the gas-phase reaction GaBr3(py) → GaBr3 + pyridine (py: pyridine) was studied in a collision-limit estimate on ωB97M(2)//PBE0-D3(BJ) (remark: not checked against measurements), where its log10 of an upper bound on the high-pressure rate constant in s⁻¹ (200 °C) equals 2.2, its log10 of an upper bound on the high-pressure rate constant in s⁻¹ (300 °C) equals 5.0 and its log10 of an upper bound on the high-pressure rate constant in s⁻¹ (400 °C) equals 6.9. Within dielectric-dependent range-separated hybrid r2SCAN, N on S's site beside N on S's site in the same plane in free-standing monolayer 2H-MoS2 is found to have a highest stable charge of 1 e and a lowest stable charge of -2 e. SiO surface species on a Mo₅Si₃(110) slab with silicon termination was studied in rev-vdW-DF2, where its zero-point energy change on adsorption equals 0.05 eV, its net Bader charge on the adsorbate equals -0.49 e, its work function change on adsorption (one adsorbate per 1.01 nm²) equals -0.04 eV and its highest harmonic wavenumber of the adsorbate equals 623 cm-1. Within HSE06 on r2SCAN geometries, a Zn atom (bonded to 4 O at 1.92 to 2.15 Å) in amorphous In-Ga-Zn oxide (In:Ga:Zn = 4:1:1) (defect-free, quenched sample 2) (remark: such values missed their lab check; a learned potential made the glass; the sign means little, as η is near 1) is found to have a quadrupole coupling C_Q of ⁶⁷Zn of -16.3 MHz.